First-principles data

[r²SCAN-D4//ωB97X-D3(BJ)] protonolysis reaction ReF6(g) + HI(g) → ReF5I(g) + HF(g) (remark: the same calculation in ωB97M-V missed its lab check on transition metals' reaction enthalpies; strong spin-orbit coupling is left out): reaction enthalpy ΔHr (298 K) = 11.7 kJ/mol
[PBE0-D3(BJ)//ωB97X-D3(BJ)] the gas-phase protolysis Ti(NH2)3I + NH3 → Ti(NH2)4 + HI (remark: the same calculation in ωB97M-V missed its lab check on transition metals' reaction enthalpies): reaction enthalpy ΔHr (298 K) = 97.7 kJ/mol
[r²SCAN-D4//ωB97X-D3(BJ)] gas-phase oxidative addition WCp2 + SiH2Cl2 → W(SiH2Cl)Cp2Cl (remark: the same calculation in ωB97M-V missed its lab check on transition metals' reaction enthalpies; strong spin-orbit coupling is left out): reaction enthalpy ΔHr (298 K) = -174.5 kJ/mol
[ωB97M-V//ωB97X-D3(BJ)] gas-phase ligand-exchange reaction HfH2F2 + AlH3 → HfH3F + AlH2F (remark: not checked against measurements): reaction enthalpy ΔHr (298 K) = 53.8 kJ/mol, free enthalpy of reaction ΔrG at 100 °C and 1 bar = 51.0 kJ/mol, free enthalpy of reaction ΔrG at 200 °C and 1 bar = 50.2 kJ/mol, free enthalpy of reaction ΔrG at 300 °C and 1 bar = 49.4 kJ/mol, free enthalpy of reaction ΔrG at 400 °C and 1 bar = 48.7 kJ/mol
[r²SCAN-D4//ωB97X-D3(BJ)] protonolysis reaction Ti(NH2)3F(g) + NH3(g) → Ti(NH2)4(g) + HF(g) (remark: the same calculation in ωB97M-V missed its lab check on transition metals' reaction enthalpies): reaction enthalpy ΔHr (298 K) = 124.7 kJ/mol
[PW6B95-D3(BJ)//ωB97X-D3(BJ) (ωB97X-V for some structures)] gas-phase reaction Ru(cymene) + C6H5OH → RuH(OC6H5)(cymene), second reactant: a molecular model of a phenolic hydroxyl; surface modeled: an oxidised carbon mask, or a resist; cymene: p-cymene (remark: not checked against measurements; the new group bends back onto the metal, which a surface may not allow): reaction enthalpy ΔHr (298 K) = -200.5 kJ/mol
[ωB97M-V//ωB97X-D3(BJ)] gas-phase abstraction Ti(N(CH3)2)3Cp + OH → Ti(CH3NCH2)(N(CH3)2)2Cp + H2O (remark: this method missed its lab check on transition metals' reaction enthalpies): reaction enthalpy ΔHr (298 K) = -170.8 kJ/mol, free enthalpy of reaction ΔrG at 100 °C and 1 bar = -175.2 kJ/mol, free enthalpy of reaction ΔrG at 200 °C and 1 bar = -176.1 kJ/mol, free enthalpy of reaction ΔrG at 300 °C and 1 bar = -177.1 kJ/mol, free enthalpy of reaction ΔrG at 400 °C and 1 bar = -177.9 kJ/mol
[PBE0-D3(BJ)//ωB97X-D3(BJ)] gas-phase protolysis Ru(C2H5)Cp(CO)2 + CH3CH2OH → Ru(CH3CH2O)Cp(CO)2 + C2H6 (remark: the same calculation in ωB97M-V missed its lab check on transition metals' reaction enthalpies): reaction enthalpy ΔHr (298 K) = 12.4 kJ/mol